Compound & Case & Theory & Remark & Result \\
\hline
SnO2 (P42/mnm) with S on 2.08% of the O sites (1.1×10²¹ cm⁻³) & periodic array of neutral dopants, at the undoped r2SCAN lattice, site symmetry m, no spin-orbit coupling & LAK on r2SCAN geometries & not checked against measurements; another form is close in energy, and other methods may prefer it & rms electron–impurity matrix element times supercell volume at momentum transfer 0.65 Å⁻¹, 1.50 eV from the band edge 16 eV Å³ \\
amorphous InGaZnO4 of low density (5.24 g/cm³) & O atom (neighbours Ga at 1.87 Å (which has 4 O), In at 2.06 Å (4 O), Zn at 2.14 Å (4 O); 2.46 Å from the defect) at an O vacancy (charge +2; the missing O was bonded to 2 Ga and 1 Zn; nearest metals Zn at 1.7 Å, Ga at 2.6 Å, Ga at 2.8 Å, Ga at 3.6 Å and Ga at 3.7 Å) & DFT (r2SCAN) & not checked against measurements; a learned potential made the glass; includes a lasting rearrangement of the glass; without the cell's charged background, about 0.2 eV higher per unit of positive charge; with the core hole its sign may differ & ΔEB(O 1s, initial state) with respect to the pristine-film O average 1.15 eV; initial-state oxygen 1s core-electron binding energy minus that of the same atom without the defect 0.52 eV \\
α-cristobalite SiO2(101) with 4.9 single silanols per nm² & reaction O-SiMe2(NMe2)* + N2H4 → O-SiMe2(NHNH2)* + HNMe2 (co-reactant's ligand exchange; following O-H* + SiMe2(NMe2)2 → O-SiMe2(NMe2)* + HNMe2; the grafted Si is bonded to one O of the surface), 1.63 nm² cell & RPBE//r2SCAN+rVV10 & r2SCAN+rVV10 missed its lab check on barriers; a higher saddle may lie on the way & energy barrier measured from the adsorbed state 1.56 eV; ETS − E(separated reactants) 1.21 eV; reverse reaction barrier relative to the adsorbed product state 1.10 eV \\
4H-carborundum & B_Si–C_Si complex, 4H polytype, charge +1, C1 symmetry, local vibrational mode: the highest of 5 found about its light atoms, mainly a stretch of C-C & DFT (r2SCAN) & the structure may be metastable in r2SCAN; the structure changed as it relaxed; further local modes may be missing & fractional contribution of the defect's carbon atom to the kinetic energy of the mode 0.52; fraction of the mode's kinetic energy on one C atom 1.50 Å from the defect C atom 0.40; fraction of the mode's kinetic energy on one C atom 1.64 Å from the defect C atom 0.02; angle between the c axis and the displacement of the defect C atom 62 ° \\
an extra Ir atom in fluorosilicate glass (SiOF) with 7% F & charge +3, mean over cells' lowest sites & DFT (r2SCAN) & the glass is a bond-switching model & q_Bader(Ir) 1.50 e; total spin moment of the cell 0 μB \\
gas-phase reaction of RhCl(PF3) with HCl giving the oxidative-addition product RhHCl2(PF3) & - & ωB97X-D3(BJ) & - & internuclear distance R(Cl-H) of the ruptured bond in the reaction product 2.83 Å; Mayer bond order of the broken Cl-H bond in the product 0.00; d(Rh–Cl) of the new bond in the product 2.27 Å; product Mayer bond order for the newly created Rh–Cl bond 0.90; d(Rh–H) of the new bond in the product 1.50 Å; product Mayer bond order for the newly created Rh–H bond 0.91 \\
anti-CdI2-type ditantalum carbide & DFT-r2SCAN optimised crystal structure & LAK & - & areal ballistic conductance for transport normal to the (0001) plane 0.382 ×10¹⁵ S/m²; areal ballistic conductance for transport normal to the (10-10) plane 0.344 ×10¹⁵ S/m²; areal ballistic conductance for transport normal to the (11-20) plane 0.341 ×10¹⁵ S/m²; areal ballistic conductance for transport normal to the (10-11) plane 0.360 ×10¹⁵ S/m² \\
SiClOH_ads → OH_ads + SiCl_ads step on the Ru/Si-terminated surface of CsCl-type RuSi(110) & - & rev-vdW-DF2 & this method missed its lab check & transition-state energy relative to the adsorbed reactant 1.20 eV \\
bare (001)-oriented monoclinic WO3 surface & ordered monolayer of the thiol C8H18S (R-SH → RS* + H*, R = octyl, H* on a surface anion), packing density 1.84 molecules/nm², 1 per supercell & rev-vdW-DF2 & this kind of calculation missed its lab check; protons moved, so the layer isn't quite the equation's product & monolayer thickness (top atom of the uncoated surface to top atom of the molecules, excluding H) 3.8 Å \\
reaction HCl* → Cl* + H* on Si-terminated tetragonal MoSi2(112) precovered with 3.2 CH per nm² & lateral cell area: 1.24 nm² & harmonic transition-state theory on optB88-vdW//rev-vdW-DF2 & the same calculation in rev-vdW-DF2 missed its lab check on clean surfaces' barriers & base-10 logarithm of the forward reaction rate constant in s⁻¹ at 200 °C 11.9; base-10 logarithm of the forward reaction rate constant in s⁻¹ at 300 °C 11.8; base-10 logarithm of the forward reaction rate constant in s⁻¹ at 400 °C 11.8; log10 kb (s⁻¹ per site, unit coverages) at 300 °C -5.9 \\
shorted thin-film capacitor of wurtzite-structured Al0.67Sc0.33N(0001) with Al-terminated CoAl(001) as top and bottom electrodes & t = 8 cation layers, ordered zigzag chains of minority cations, CoAl (CsCl type) strained to film, monodomain, abrupt interfaces & spin-polarized r2SCAN+rVV10 on geometries relaxed without spin & the same calculation in HSE06 missed its lab check; sensitive to spin & electron barrier Φe at the interface with negative bound polarization charge 0.72 eV; n-type Schottky barrier with polarisation pointing towards the interface 1.38 eV; Schottky barrier for holes ΦBp (P away from the contact) 2.66 eV; hole injection barrier at the electrode to which the polarization points 2.01 eV \\
CH3CHCO on Co(0001) & - & rev-vdW-DF2 & - & shortest adsorbate-to-substrate C–Co bond distance 1.92 Å; shortest adsorbate-to-substrate O–Co bond distance 1.96 Å; length of the longest C-H bond within the adsorbed species 1.12 Å; longest intra-adsorbate C-C bond length 1.51 Å; carbon–oxygen bond length in the adsorbate 1.29 Å \\